Q: What does scalar-relativistic r2SCAN give for a free pair of neutral sulfur and bromine atoms (lowest-energy state found, classical scattering from the repulsive branch, Br incident on S at rest, as a function of laboratory energy) (remark: not checked against measurements)?
A: The nuclear contribution to the stopping cross section at 349 eV is 544 eV Å², the nuclear contribution to the stopping cross section at 1048 eV is 951 eV Å², the nuclear contribution to the stopping cross section at 3492 eV is 1540 eV Å² and the nuclear contribution to the stopping cross section at 10477 eV is 2190 eV Å².

Task: estimate the scalar-relativistic r2SCAN result for a free pair of neutral potassium and indium atoms (lowest-energy state found, classical scattering from the repulsive branch, K incident on In at rest, as a function of laboratory energy) (remark: not checked against measurements).
Answer: nuclear contribution to the stopping cross section at 134 eV 229 eV Å², nuclear contribution to the stopping cross section at 402 eV 402 eV Å², nuclear contribution to the stopping cross section at 1341 eV 704 eV Å² and nuclear contribution to the stopping cross section at 4022 eV 1040 eV Å²

Q: What does scalar-relativistic r2SCAN give for an isolated pair of neutral Te and Hg atoms (lowest electronic state found, classical scattering by the repulsive part of the potential, Hg striking Te at rest, by laboratory energy) (remark: not checked against measurements)?
A: The nuclear contribution to the stopping cross section at 257 eV is 716 eV Å², the nuclear contribution to the stopping cross section at 772 eV is 1430 eV Å², the nuclear contribution to the stopping cross section at 2572 eV is 2800 eV Å² and the nuclear contribution to the stopping cross section at 7716 eV is 4690 eV Å².

Q: What does scalar-relativistic r2SCAN give for a free pair of neutral gallium and tungsten atoms (lowest-energy state found, classical scattering from the repulsive branch, Ga incident on W at rest, as a function of laboratory energy) (remark: not checked against measurements)?
A: The nuclear contribution to the stopping cross section at 138 eV is 247 eV Å², the nuclear contribution to the stopping cross section at 414 eV is 474 eV Å², the nuclear contribution to the stopping cross section at 1379 eV is 901 eV Å² and the nuclear contribution to the stopping cross section at 4138 eV is 1530 eV Å².

Task: estimate the scalar-relativistic r2SCAN result for a free pair of neutral neon and tellurium atoms (lowest-energy state found, classical scattering from the repulsive branch, Ne incident on Te at rest, as a function of laboratory energy) (remark: not checked against measurements).
Answer: nuclear contribution to the stopping cross section at 116 eV 93.9 eV Å², nuclear contribution to the stopping cross section at 347 eV 173 eV Å², nuclear contribution to the stopping cross section at 1158 eV 281 eV Å² and nuclear contribution to the stopping cross section at 3474 eV 396 eV Å²

Task: estimate the scalar-relativistic r2SCAN result for a free pair of neutral tellurium and lead atoms (lowest-energy state found, classical scattering from the repulsive branch, Pb incident on Te at rest, as a function of laboratory energy) (remark: not checked against measurements).
Answer: nuclear contribution to the stopping cross section at 262 eV 752 eV Å², nuclear contribution to the stopping cross section at 787 eV 1490 eV Å², nuclear contribution to the stopping cross section at 2624 eV 2910 eV Å² and nuclear contribution to the stopping cross section at 7871 eV 4850 eV Å²

Q: What does scalar-relativistic r2SCAN give for a free pair of neutral krypton and bismuth atoms (lowest-energy state found, classical scattering from the repulsive branch, Kr incident on Bi at rest, as a function of laboratory energy) (remark: not checked against measurements)?
A: The nuclear contribution to the stopping cross section at 140 eV is 331 eV Å², the nuclear contribution to the stopping cross section at 420 eV is 618 eV Å², the nuclear contribution to the stopping cross section at 1401 eV is 1160 eV Å² and the nuclear contribution to the stopping cross section at 4203 eV is 1880 eV Å².

Q: What does scalar-relativistic r2SCAN give for a free pair of neutral antimony and lead atoms (lowest-energy state found, classical scattering from the repulsive branch, Pb incident on Sb at rest, as a function of laboratory energy) (remark: not checked against measurements)?
A: The nuclear contribution to the stopping cross section at 270 eV is 753 eV Å², the nuclear contribution to the stopping cross section at 811 eV is 1500 eV Å², the nuclear contribution to the stopping cross section at 2702 eV is 2930 eV Å² and the nuclear contribution to the stopping cross section at 8105 eV is 4900 eV Å².

Q: What does scalar-relativistic r2SCAN give for a free pair of neutral indium and barium atoms (lowest-energy state found, classical scattering from the repulsive branch, In incident on Ba at rest, as a function of laboratory energy) (remark: not checked against measurements)?
A: The nuclear contribution to the stopping cross section at 184 eV is 539 eV Å², the nuclear contribution to the stopping cross section at 551 eV is 1010 eV Å², the nuclear contribution to the stopping cross section at 1836 eV is 1910 eV Å² and the nuclear contribution to the stopping cross section at 5508 eV is 3070 eV Å².

Task: estimate the scalar-relativistic r2SCAN result for a free pair of neutral beryllium and rhenium atoms (lowest-energy state found, classical scattering from the repulsive branch, Be incident on Re at rest, as a function of laboratory energy) (remark: not checked against measurements).
Answer: nuclear contribution to the stopping cross section at 105 eV 21.8 eV Å², nuclear contribution to the stopping cross section at 315 eV 36.9 eV Å², nuclear contribution to the stopping cross section at 1048 eV 57.8 eV Å² and nuclear contribution to the stopping cross section at 3145 eV 76.6 eV Å²

Task: estimate the scalar-relativistic r2SCAN result for a free pair of neutral neon and titanium atoms (lowest-energy state found, classical scattering from the repulsive branch, Ti incident on Ne at rest, as a function of laboratory energy) (remark: not checked against measurements).
Answer: nuclear contribution to the stopping cross section at 337 eV 360 eV Å², nuclear contribution to the stopping cross section at 1012 eV 577 eV Å², nuclear contribution to the stopping cross section at 3372 eV 922 eV Å² and nuclear contribution to the stopping cross section at 10116 eV 1170 eV Å²

Q: What does scalar-relativistic r2SCAN give for an isolated pair of neutral Pd and In atoms (lowest electronic state found, classical scattering by the repulsive part of the potential, In striking Pd at rest, by laboratory energy) (remark: not checked against measurements)?
A: The nuclear contribution to the stopping cross section at 208 eV is 550 eV Å², the nuclear contribution to the stopping cross section at 624 eV is 1070 eV Å², the nuclear contribution to the stopping cross section at 2079 eV is 1980 eV Å² and the nuclear contribution to the stopping cross section at 6237 eV is 3280 eV Å².

Task: estimate the scalar-relativistic r2SCAN result for a free pair of neutral hydrogen and tellurium atoms (lowest-energy state found, classical scattering from the repulsive branch, Te incident on H at rest, as a function of laboratory energy) (remark: not checked against measurements).
Answer: nuclear contribution to the stopping cross section at 12759 eV 240 eV Å², nuclear contribution to the stopping cross section at 38276 eV 333 eV Å², nuclear contribution to the stopping cross section at 127587 eV 411 eV Å² and nuclear contribution to the stopping cross section at 382762 eV 398 eV Å²

Task: estimate the scalar-relativistic r2SCAN result for a free pair of neutral chlorine and platinum atoms (lowest-energy state found, classical scattering from the repulsive branch, Cl incident on Pt at rest, as a function of laboratory energy) (remark: not checked against measurements).
Answer: nuclear contribution to the stopping cross section at 118 eV 124 eV Å², nuclear contribution to the stopping cross section at 355 eV 240 eV Å², nuclear contribution to the stopping cross section at 1182 eV 441 eV Å² and nuclear contribution to the stopping cross section at 3545 eV 680 eV Å²

Task: estimate the scalar-relativistic r2SCAN result for a free pair of neutral platinum and gold atoms (lowest-energy state found, classical scattering from the repulsive branch, Pt incident on Au at rest, as a function of laboratory energy) (remark: not checked against measurements).
Answer: nuclear contribution to the stopping cross section at 199 eV 573 eV Å², nuclear contribution to the stopping cross section at 597 eV 1150 eV Å², nuclear contribution to the stopping cross section at 1990 eV 2300 eV Å² and nuclear contribution to the stopping cross section at 5971 eV 4030 eV Å²

Task: estimate the scalar-relativistic r2SCAN result for an isolated pair of neutral Ne and Ge atoms (lowest electronic state found, classical scattering by the repulsive part of the potential, Ne striking Ge at rest, by laboratory energy) (remark: not checked against measurements).
Answer: nuclear contribution to the stopping cross section at 128 eV 118 eV Å², nuclear contribution to the stopping cross section at 383 eV 212 eV Å², nuclear contribution to the stopping cross section at 1278 eV 334 eV Å² and nuclear contribution to the stopping cross section at 3834 eV 454 eV Å²